[r2SCAN+rVV10] amorphous SiBCN with 8% H (modelled as Si28B24N54C8H10), one Kr atom, at one cell's lowest site, centred 2.92 Å from the nearest atom of the undisturbed glass, closest contact Kr to H 2.93 Å (remark: not checked against measurements; the glass is a bond-switching model): dissolution energy (referenced to the free gas, negative if favorable) = -0.41 eV, zero-point energy correction to the solution energy = 0.00 eV
[rev-vdW-DF2 on r2SCAN+rVV10 geometries] amorphous Nb2O5, one Ar atom, at one cell's lowest site, centred 2.98 Å from the nearest atom of the undisturbed glass, closest contact Ar to O 3.15 Å (remark: not checked against measurements; a learned potential made the glass; bonds of the glass change): dissolution energy (referenced to the free gas, negative if favorable) = -0.23 eV
[PBEsol on r2SCAN geometries] MoSi2 in I4/mmm, Li on Si's site, rich limits set by the pure elements or spontaneous vacancies, ignoring other compounds (remark: not checked against measurements; may not be converged with the cell's size): dissolution energy of Li from bulk Li (Mo-rich) = 0.25 eV, dissolution energy of Li from bulk Li (Si-rich) = 1.15 eV
[DD-PBE0 on r2SCAN geometries] an extra Ge atom in amorphous Si3N4, charge +1, Fermi level at mid-gap, mean over cells' lowest sites (remark: not checked against measurements; a learned potential made the glass; the guest binds to a flaw of the glass in some cells; charge or spin leaves the guest in some cells): solution energy relative to a free Ge atom = -1.21 eV
[RPBE on r2SCAN geometries] Sn atom inserted into amorphous Ta50N32O18, largest-void insertion with ionic relaxation, mean of the per-site values (remark: not checked against measurements; a learned potential made the glass): solution energy referenced to bulk Sn = 1.83 eV
[rev-vdW-DF2 on r2SCAN+rVV10 geometries] porous organosilicate glass (SiCOH) with two methyl groups to three Si (modelled as Si27C18O45H54), one Cl2 molecule, at one cell's lowest site, centred 2.5 Å from the nearest atom of the undisturbed glass, closest contact Cl to H 2.86 Å (remark: not checked against measurements; the glass is a bond-switching model; for the intact gas, which may also react with the glass): dissolution energy (referenced to the free gas, negative if favorable) = -0.47 eV
[r2SCAN+rVV10 on r2SCAN geometries] interstitial Na atom in organosilicate glass (SiCOH) with 25% CH2 bridges, defect charge 0, energetically preferred site of each cell, arithmetic mean over cells (remark: not checked against measurements; the glass is a bond-switching model; charge or spin leaves the guest in some cells): solution energy referenced to bulk Na = 0.62 eV, solution energy relative to a free Na atom = -0.51 eV
[optB86b-vdW on r2SCAN geometries] V2AlC in P63/mmc, interstitial Co (remark: not checked against measurements): solution energy of Co relative to bulk Co = 1.98 eV
[DFT-r2SCAN] TiN (titanium(III) nitride) in Fm-3m, cubic, substitutional Al impurity at the N site (remark: not checked against measurements): solution energy of Al relative to bulk Al and N2 = 9.29 eV
[PBE0-D3(BJ) on r2SCAN+rVV10 geometries] glassy SiO2 of low density, one H2O molecule, most stable location in one simulation box, center-to-nearest-atom distance in undisturbed glass: 2.69 Å, shortest contact: H···O 2.11 Å (remark: not checked against measurements; the glass is a bond-switching model): dissolution energy (referenced to the free gas, negative if favorable) = -0.35 eV
[optB86b-vdW on r2SCAN geometries] Hf (hafnium metal) in P63/mmc, hexagonal, substitutional Cu (remark: not checked against measurements): solution energy of Cu relative to bulk Cu = 0.50 eV
[PBEsol on r2SCAN geometries] an extra Cu atom in amorphous SiO2 of ordinary density, built by bond switching, charge +1, Fermi level at mid-gap, mean over cells' lowest sites (remark: not checked against measurements; the glass is a bond-switching model): solution energy referenced to bulk Cu = 2.25 eV, solution energy relative to a free Cu atom = -1.83 eV
[PBE0-D3(BJ) on r2SCAN+rVV10 geometries] HfSiO4 glass, one H2 molecule, most stable location in one simulation box, center-to-nearest-atom distance in undisturbed glass: 3.12 Å, shortest contact: H···O 2.76 Å (remark: not checked against measurements; a learned potential made the glass): dissolution energy (referenced to the free gas, negative if favorable) = -0.19 eV
[PBEsol on r2SCAN geometries] Sn atom inserted into amorphous InGaZnO4, charge +4, Fermi level at the gap centre, ⟨lowest-energy site⟩ averaged over the simulation cells (remark: not checked against measurements; a learned potential made the glass): solution energy referenced to bulk Sn = -3.48 eV, solution energy relative to a free Sn atom = -7.04 eV
[PBEsol on rescaled RPBE geometries] Fe in Im-3m, C trapped at a vacancy, ferromagnetic, C next to 5 Fe, including the vacancy's formation, C taken from diamond (remark: not checked against measurements): solution energy E_sol excluding zero-point energy = 2.25 eV
[DFT-r2SCAN] an extra Cu atom in amorphous sp²-bonded BN, charge +1, Fermi level at mid-gap, mean over cells' lowest sites (remark: not checked against measurements; the glass is a bond-switching model; the guest binds to a flaw of the glass in some cells; the glass settled further in some cells): solution energy referenced to bulk Cu = 0.81 eV, solution energy relative to a free Cu atom = -3.09 eV
[PBE0-D3(BJ) on r2SCAN+rVV10 geometries] Si28B6P4O75 glass (a borophosphosilicate with Si, B and P in the atomic proportions 14:3:2), one N2 molecule, most stable location in one simulation box, center-to-nearest-atom distance in undisturbed glass: 3.06 Å, shortest contact: N···O 3.03 Å (remark: not checked against measurements; the glass is a bond-switching model): dissolution energy (referenced to the free gas, negative if favorable) = -0.23 eV
[DFT-r2SCAN] Ir (iridium) in Fm-3m, cubic, F at a vacancy trap site, F coordination: 9 Ir, incl. E_f(vacancy), F source: F2 gas (remark: not checked against measurements): solution energy E_sol excluding zero-point energy = 1.73 eV, zero-point-corrected energy of solution ΔE_sol = 1.73 eV
[DFT-r2SCAN] TiAl3 (titanium trialuminide) in I4/mmm, tetragonal, substitutional In impurity at the Ti site, chemical-potential range limited by precipitation of the pure elements or by vacancies forming spontaneously, without other compounds as competing phases (remark: not checked against measurements): dissolution energy of In from bulk In (Ti-rich) = 3.21 eV, dissolution energy of In from bulk In (Al-rich) = 1.46 eV
[DD-PBE0 on r2SCAN geometries] an extra Na atom in amorphous SiOCN with 11% H, charge +1, Fermi level at mid-gap, mean over cells' lowest sites (remark: not checked against measurements; the glass is a bond-switching model; the glass settled further in some cells): solution energy relative to a free Na atom = -2.65 eV
[r2SCAN+rVV10 on rescaled r2SCAN geometries] RhSi (rhodium monosilicide) in Pnma, orthorhombic, B bound to the Rh vacancy, B neighbouring 3 Si and 2 Rh, vacancy creation included, B from B2H6 precursor giving off H2, Rh removed to its elemental phase (remark: not checked against measurements): solution energy E_sol excluding zero-point energy = 3.88 eV, ZPE-corrected solution energy (ZPE from r2SCAN) = 3.53 eV
[PBEsol on r2SCAN geometries] TiAlN2 in I41/amd, tetragonal, interstitial Ru atom, chemically ordered alloy (remark: not checked against measurements): solution energy of Ru relative to bulk Ru = 9.16 eV
[RPBE on r2SCAN geometries] Ta atom inserted into amorphous Ru37Ta37N26, largest-void insertion with ionic relaxation, mean of the per-site values (remark: not checked against measurements; a learned potential made the glass): solution energy referenced to bulk Ta = 0.29 eV
[PBEsol on r2SCAN geometries] Al atom inserted into amorphous Ta3N5, charge +3, Fermi level at the gap centre, ⟨lowest-energy site⟩ averaged over the simulation cells (remark: not checked against measurements; a learned potential made the glass): solution energy referenced to bulk Al = -3.71 eV, solution energy relative to a free Al atom = -7.52 eV
[optB86b-vdW on r2SCAN geometries] TiTaN2 in I41/amd, Mo on Ta's site, an ordered alloy (remark: not checked against measurements): E_sol(Mo), μ_Mo = E_bulk(Mo), μ_Ta = E_bulk(Ta) = 1.60 eV
[r2SCAN+rVV10 on r2SCAN geometries] rubidium interstitial in hydrogenated SiCN glass, 39 at.% hydrogen, charge +1, Fermi level at the gap centre, ⟨lowest-energy site⟩ averaged over the simulation cells (remark: not checked against measurements; the glass is a bond-switching model; the glass settled further in some cells): solution energy referenced to bulk Rb = -1.00 eV, solution energy relative to a free Rb atom = -1.82 eV
[rev-vdW-DF2 on r2SCAN+rVV10 geometries] Ta2O5 glass, one H2O molecule, most stable location in one simulation box, center-to-nearest-atom distance in undisturbed glass: 1.84 Å, shortest contact: H···O 1.55 Å (remark: not checked against measurements; a learned potential made the glass; bonds of the glass change; for the intact gas, which may also react with the glass): dissolution energy (referenced to the free gas, negative if favorable) = -0.99 eV
[RPBE on r2SCAN geometries] Cu (copper) in Fm-3m, cubic, substitutional Ni (remark: not checked against measurements): solution energy of Ni relative to bulk Ni = 0.00 eV
[DFT-r2SCAN] Ti2N (dititanium nitride) in P42/mnm, tetragonal, substitutional Ag impurity at the N site, chemical-potential range limited by precipitation of the pure elements or by vacancies forming spontaneously, without other compounds as competing phases (remark: not checked against measurements): dissolution energy of Ag from bulk Ag (Ti-rich) = 4.90 eV, dissolution energy of Ag from bulk Ag (N-rich) = 9.30 eV
[PBEsol on r2SCAN geometries] Cu atom inserted into amorphous Zr2Al2O7, charge +1, Fermi level at the gap centre, ⟨lowest-energy site⟩ averaged over the simulation cells (remark: not checked against measurements; a learned potential made the glass; the glass settled further in some cells): solution energy referenced to bulk Cu = 1.06 eV, solution energy relative to a free Cu atom = -3.01 eV
[r2SCAN on r2SCAN+rVV10 geometries] amorphous ZrO2, one Ar atom, at one cell's lowest site, centred 2.24 Å from the nearest atom of the undisturbed glass, closest contact Ar to O 2.59 Å (remark: not checked against measurements; a learned potential made the glass): dissolution energy (referenced to the free gas, negative if favorable) = 1.49 eV
[DFT-r2SCAN] Mo (molybdenum) in Im-3m, cubic, interstitial C atom, lowest-energy site, C coordinated by 6 Mo, relative to C in diamond (remark: this method missed its lab check on heats of solution): solution energy E_sol excluding zero-point energy = 1.42 eV